Computed values

Formula, System, Theory, Remark, Result
dissociation of adsorbed W(CH3) into W(CH2)* and H* on Si-terminated t-WSi2(112) (tetragonal), -, r2SCAN+rVV10//rev-vdW-DF2, "the same calculation in rev-vdW-DF2 missed its lab check; the barrier may be too low, as DFT didn't follow the whole path", activation barrier from the adsorbed reactant 0.76 eV
reaction Sc(acac)* → Sc(CH3C(O)CHC(CH2)O)* + H* on Sc/Si-terminated ScSi(010) (axes c < a < b), acac: acetylacetonate, rev-vdW-DF2, "this method missed its lab check; the program warned about an electronic state; the barrier may be too low, as DFT didn't follow the whole path", activation barrier from the adsorbed reactant 0.80 eV
elementary step MoO2Br2* → MoOBr2* + O* on H-covered Mo(110) with 5.3 preadsorbed H atoms per nm², slab cell with a surface area of 1.12 nm², optB88-vdW//rev-vdW-DF2, "the same calculation in rev-vdW-DF2 missed its lab check on clean surfaces' barriers; it may split as it lands; the barrier may be too high, as the path starts above the reactants' lowest state", activation barrier from the adsorbed reactant 0.60 eV
"SiH4* ⟶ SiH3* + H* at the Si-terminated (011) facet of RhSi (MnP structure type, lattice constants b < a < c)", -, RPBE//rev-vdW-DF2, "the reactant is unbound in this method, so this means little", activation barrier from the adsorbed reactant 0.05 eV
splitting of RuO(C6H6)* into co-products RuO* and C6H6* on the (0001) face of ruthenium, -, RPBE//rev-vdW-DF2, -, activation barrier from the adsorbed reactant 0.30 eV
MoO(HCl)N* → MoON* + HCl* on the Mo/N-terminated β-Mo2N(001) surface, -, RPBE//rev-vdW-DF2, -, activation barrier from the adsorbed reactant 0.40 eV
acac ligand loss from Al(N(CH3)2)2(acac)* to give Al(N(CH3)2)2* and acac* on the Al/Ni termination of NiAl(110), acac: acetylacetonate, r2SCAN+rVV10//rev-vdW-DF2, "the same calculation in rev-vdW-DF2 missed its lab check; the saddle has no imaginary mode on a rigid slab; the barrier may be too low, as DFT didn't follow the whole path; the saddle is mainly another motion than the bond's breaking", activation barrier from the adsorbed reactant 1.27 eV; energy of the transition state relative to the gas-phase reactant -0.98 eV
"H transfer from adsorbed NH3 to the surface, leaving adsorbed NH2, on Ir(111) already bearing 1.9 MeCp ligands per square nanometer", slab cell with a surface area of 1.61 nm², RPBE//rev-vdW-DF2, -, activation barrier from the adsorbed reactant 1.09 eV; reverse activation barrier from the separately adsorbed products 0.76 eV
CH3CH(CH3)NH* → CH3CH(CH3)N* + H* on the Si-terminated CoSi2(111) surface, -, optB88-vdW//rev-vdW-DF2, the same calculation in rev-vdW-DF2 missed its lab check, activation barrier from the adsorbed reactant 1.50 eV
the reaction Al(N(CH3)2)2I* → Al(N(CH3)2)2* + I* on Al-terminated Al3Ta(110), -, rev-vdW-DF2, this method missed its lab check; the top lies below the separated reactants or products, activation barrier from the adsorbed reactant 0.45 eV; energy of the transition state relative to the gas-phase reactant -2.77 eV
"decomposition SiH2CH3* → SiHCH3* + H* over Si-terminated PtSi(011), indexed with b < a < c", -, RPBE//rev-vdW-DF2, -, activation barrier from the adsorbed reactant 0.89 eV
CHCHCHCH(ads) → CHCHCH(ads) + CH(ads) on Al-terminated theta-CuAl2(001), -, rev-vdW-DF2, this method missed its lab check, activation barrier from the adsorbed reactant 1.09 eV
SiCl2F2_ads → SiClF2_ads + Cl_ads on silicon-terminated TiSi2(111) with the C54 structure, -, rev-vdW-DF2, this method missed its lab check, activation barrier from the adsorbed reactant 0.60 eV; energy of the transition state relative to the gas-phase reactant 0.29 eV
CoF* -> Co* + F* on Co/Si-terminated CoSi (100), -, rev-vdW-DF2, this method missed its lab check; the saddle has no imaginary mode on a rigid slab, activation barrier from the adsorbed reactant 0.46 eV
BBB* → B2* + B* on the Si-terminated NiSi2(111) surface, -, r2SCAN+rVV10//rev-vdW-DF2, the same calculation in rev-vdW-DF2 missed its lab check; the surface itself rearranges; the top lies below the separated reactants or products, activation barrier from the adsorbed reactant 0.77 eV
the reaction SiIN(CH3)2* → N(CH3)2* + SiI* on Si-terminated hexagonal MoSi2(10-11), -, r2SCAN+rVV10//rev-vdW-DF2, the same calculation in rev-vdW-DF2 missed its lab check, activation barrier from the adsorbed reactant 0.60 eV
elementary step AlI* → Al* + I* on the Al-terminated (110) surface of Al3Ti, -, optB88-vdW//rev-vdW-DF2, the same calculation in rev-vdW-DF2 missed its lab check, activation barrier from the adsorbed reactant 0.52 eV; energy of the transition state relative to the gas-phase reactant -1.59 eV
reaction CCCCC* → CCC* + C2* on Ru/Si-terminated CsCl-type RuSi(110), -, r2SCAN+rVV10//rev-vdW-DF2, the same calculation in rev-vdW-DF2 missed its lab check; the surface itself rearranges, activation barrier from the adsorbed reactant 1.58 eV
O2* dissociation to 2 O* on Ni(111), -, r2SCAN+rVV10//rev-vdW-DF2, the same calculation in rev-vdW-DF2 missed its lab check; it probably has a faster way to split, activation barrier from the adsorbed reactant 0.01 eV; energy of the transition state relative to the gas-phase reactant -1.82 eV
"H-transfer step from adsorbed CH3 to the Rh(111) surface, CH3* → CH2* + H*", -, r2SCAN+rVV10//rev-vdW-DF2, the same calculation in rev-vdW-DF2 missed its lab check; the slab's lower magnetic state isn't used, activation barrier from the adsorbed reactant 0.41 eV
SiBr3I* → SiBr3* + I* on the Si-terminated NbSi2(10-12) surface, -, optB88-vdW//rev-vdW-DF2, the same calculation in rev-vdW-DF2 missed its lab check, activation barrier from the adsorbed reactant 0.09 eV; energy of the transition state relative to the gas-phase reactant -0.66 eV
elementary step Al(CH3CH(CH2)CH3)2F* → Al(CH3CH(CH2)CH3)F* + CH3CH(CH2)CH3* on the Al termination of γ-TiAl(110), -, rev-vdW-DF2, this method missed its lab check, activation barrier from the adsorbed reactant 0.12 eV; energy of the transition state relative to the gas-phase reactant -1.58 eV
breakup of adsorbed Al(N(CH3)2)I into surface-bound AlI and N(CH3)2 fragments on the Al/Sc-terminated (111) face of Al3Sc, -, rev-vdW-DF2, this method missed its lab check, activation barrier from the adsorbed reactant 0.71 eV
the reaction Al(CH3CH(CH2)CH3)(Cp)* → Al(CH3CH(CH2)CH3)* + (Cp)* on Al/Ir-terminated IrAl(110), -, RPBE//rev-vdW-DF2, the saddle is mainly another motion than the bond's breaking, activation barrier from the adsorbed reactant 0.74 eV